Calculated properties

r2SCAN+rVV10 run on tetragonal Ti-Ta-Nb-Ru compound TiTaNbRu3 (P4mm), zirconium on the tantalum site (ZrTa), 1 out of 4 finished: DOS near E_F (about ±0.4 eV) = 0.729 states/eV per atom